Simulation summary

crystal  symmetry  case  functional  remark  result
H/Si(111) (H-capped everywhere but the reacting site)  -  band of the bend of SiH bonded to three Si (2 modes per cell) at the reacting site after the step SiH4(g) → SiH3* + H* (at two neighbouring top atoms (bare Si and bare Si)), A_cell = 1.2 nm²  rev-vdW-DF2  the product may have lower forms  intensity-weighted centroid of the harmonic frequencies 605 cm⁻¹
CH2CH(ads) → CH2(ads) + CH(ads) on CoSi2(111) with Si termination  -  -  r2SCAN+rVV10//rev-vdW-DF2  the same calculation in rev-vdW-DF2 missed its lab check  ETS − EIS, with the adsorbed reactant as initial state 1.73 eV
W(CO)6 adsorbate on 4H-SiC(0001) with a complete Si–OH termination layer  -  1.02 intact molecules per nm²  HSE06-D3//r2SCAN+rVV10  not checked against measurements; an idealized termination  binding energy to the surface (negative if bound) -0.46 eV
an N vacancy near the interface of Si3N4 on the polar faces of GaN  -  5.1 Å into the amorphous Si3N4 from interface 1, the Ga face, (0001), of GaN against Si3N4, at a site bonded to 3 Si  HSE06 hybrid DFT  one site in one model  integrated spin density in charge state +1 0.00 μB; nearest Si–Si spacing across the vacancy for q = +1 2.26 Å
the Σ19 (331)[1-10] symmetric tilt grain boundary in diamond-cubic C  -  -  DFT (PBEsol)  not checked against measurements  γGB 1.761 J/m²
gallium arsenide (GaAs)  F-43m, cubic  ordered alloy with Si on 1 of 8 Ga sites, Ga7SiAs8 (F-43m), uncharged cell, stretched in the [111] direction with all other strains free to relax  DFT (PBEsol)  not checked against measurements; earlier instabilities weren't tested  theoretical tensile strength, taken at the first true-stress peak 11.8 GPa; nominal tensile strain at the stress maximum 17.5 %; change in ideal tensile strength relative to the pure host -8.5 %
F2 adsorbed on Ge(100)-(2×1), with one H on each dimer atom  -  coverage 0.78 per nm², reacted: split into HF (with H from the surface, unbound) and F (on Ge), 1 F-F bond opened  r2SCAN+rVV10  not checked against measurements  energy of reactive adsorption from the gas phase, negative for exothermic adsorption -6.57 eV
bare (110) surface of rutile SnO2  -  surface O atom (bonded to 3 Sn; 2.6 Å below the surface's top heavy atom; one of 6 alike)  r2SCAN+rVV10  -  minimum O–Sn bond length 2.02 Å; longest O–Sn bond 2.16 Å
α-cristobalite SiO2(101) with 4.9 single Si-OH groups per nm²  -  reaction O-Co(C5H5)* + H2O → O-Co(OH)* + CpH (co-reactant's ligand exchange; following O-H* + CoCp2 → O-Co(C5H5)* + CpH; the grafted Co is bonded to one O and one OH of the surface), lateral cell area of 1.63 nm²  RPBE//r2SCAN+rVV10  r2SCAN+rVV10 missed its lab check on barriers; a spin crossing wasn't calculated; the reference surface isn't in its lowest form; the reference surface relaxed to a lower form  ETS relative to separated reactants 0.73 eV; reverse reaction barrier relative to the adsorbed product state 0.49 eV
Cp adlayer on aluminum-terminated Al3Ti(110)  -  lateral cell area: 1.87 nm²  rev-vdW-DF2  not checked against measurements; lies above a mixture of thinner and denser layers in rev-vdW-DF2  ΔEf per adsorbate at 4.8 nm^-2 vs. CH4(g) and H2(g), mean 5.78 eV
amorphous HfO2 with 6.7 OH per nm²  -  surface O atom (bonded to H and Hf, and to Mo of the adsorbate; accepting an H bond from O; 1.8 Å below the adsorbate-free surface's top heavy atom) beside the adsorbed product of the step O-H* + MoO2Cl2 → O-MoO2Cl* + HCl, coverage 0.84 per nm²  r2SCAN ΔSCF on r2SCAN+rVV10 geometries  its lab check passed, but had no case like this; one small patch, and a learned potential made the glass; the product may have lower forms  BE(O 1s) relative to E_vac of the surface prior to adsorption (single-line experimental calibration) 536.39 eV; XPS chemical shift of O 1s from the substrate component 2.04 eV; initial-state component of the O 1s binding energy shift with respect to the substrate line 1.21 eV; ΔBE_final(O 1s) vs. substrate peak 0.83 eV
a free-standing (110) film of 10 cation layers cut from rock salt (Fm-3m) MgO  -  2×2 cell, with 5 H2O taken up on each face per 50 Å² cell  r2SCAN+rVV10  not checked against measurements  surface stress component parallel to the 5.92 Å lattice vector (positive = tensile) -2.92 N/m; surface stress perpendicular to the 5.92 Å cell edge (tensile positive) -1.75 N/m; absolute off-diagonal component of the surface stress tensor, with one axis along the 5.92 Å cell edge 0.00 N/m